Calculated properties

crystal & case & functional & remark & result \\
\hline
reaction Al(C2H5)3* → Al(C2H5)2* + C2H5* on Al/Ni-terminated NiAl(110) precovered with 5.3 C2H5 per nm² & simulation cell of 0.94 nm² in the surface plane & rev-vdW-DF2 & counts from the reactant's rearranged layer; the top may be too high, as its layer is in a higher form than the reactant's & Al-C distance in the transition state (breaking bond) 2.61 Å; magnitude of the transition state's imaginary frequency (rigid slab) 88 cm-1; net Bader charge on the adsorbate in the transition state -0.12 e; zero-point correction to the forward barrier 0.05 eV \\
the reaction AlCpI* → AlI* + (Cp)* on Al/Sc-terminated Al3Sc(111) & - & rev-vdW-DF2 & - & Al-C distance in the transition state (breaking bond) 2.23 Å; magnitude of the transition state's imaginary frequency (rigid slab) 58 cm-1; zero-point correction to the forward barrier -0.03 eV \\